Within PBEsol, 4H-Ge (P6_3/mmc, hexagonal) ((10-10) in-plane biaxial strain of -1.5%) is found to have an E_strained − E_unstrained of 4.739 meV atom⁻¹ and an average in-plane normal stress (+ tensile, − compressive) of -2.264 GPa.
Within PET-OMAD-S (machine-learned potential), zinc-blende CdS (F-43m, cubic) ((110) in-plane biaxial strain of -1%) is found to have an E_strained − E_unstrained of 1.259 meV atom⁻¹ and an average in-plane normal stress (+ tensile, − compressive) of -0.825 GPa.
TiO2 (Pnma, orthorhombic) (+1.5% shear, axes [100] and [001]) was studied in PET-OMat-S (machine-learned potential), where its E_strained − E_unstrained equals 0.278 meV atom⁻¹ and its shearing stress equals 0.322 GPa.
ordered AlP0.75As0.25 (I-42m, tetragonal) (+1% equibiaxial strain in (001), other strain components zero) was studied in GFN1-xTB (tight binding), where its E_strained − E_unstrained equals 2.019 meV atom⁻¹ and its average in-plane normal stress (+ tensile, − compressive) equals 1.465 GPa.
CuPt-ordered In0.5Ga0.5P ((10-10) in-plane biaxial strain of -2.4%) was studied in PET-OMat-S+D3(BJ) (machine-learned potential), where its E_strained − E_unstrained equals 11.42 meV atom⁻¹ and its average in-plane normal stress (+ tensile, − compressive) equals -3.433 GPa.
Within rev-vdW-DF2, h-BN (P63/mmc) (+1% uniaxial strain along [11-20]) is found to have an E_strained − E_unstrained of 2.236 meV atom⁻¹ and a uniaxial stress (tension positive) of 8.195 GPa.
DyLaNi2C4 (Amm2, orthorhombic) ((001) in-plane biaxial strain of +2.4%) was studied in SevenNet-l3i5 (machine-learned potential), where its E_strained − E_unstrained equals 9.259 meV atom⁻¹ and its average in-plane normal stress (+ tensile, − compressive) equals 4.638 GPa.
Within r²SCAN, InBNSb (P3m1, trigonal) ((11-20) in-plane biaxial strain of +1.5%) (remark: doubtful: it includes the strain energy of another functional's geometry) is found to have an E_strained − E_unstrained of 3.641 meV atom⁻¹.
tetragonal rutile SnO2 ((001) in-plane biaxial strain of +2%) was studied in rigid-ion Morse (force field), where its E_strained − E_unstrained equals 11.69 meV atom⁻¹ and its average in-plane normal stress (+ tensile, − compressive) equals 7.595 GPa.
high quartz (SiO2) ((0001) in-plane biaxial strain of +0.5%) was studied in non-SCC DFTB (tight binding), where its E_strained − E_unstrained equals 0.282 meV atom⁻¹ and its average in-plane normal stress (+ tensile, − compressive) equals 0.694 GPa.
Within SevenNet-0 (machine-learned potential), willemite-II Si3N4 (I-43d) (-1% uniaxial strain along [001]) is found to have an E_strained − E_unstrained of 0.698 meV atom⁻¹ and a uniaxial stress (tension positive) of -2.278 GPa.
Within SevenNet-0 (machine-learned potential), Co3Ir (Pmm2, orthorhombic) (+3% equibiaxial strain in (001), other strain components zero) is found to have an E_strained − E_unstrained of 26.23 meV atom⁻¹ and an average in-plane normal stress (+ tensile, − compressive) of 11.05 GPa.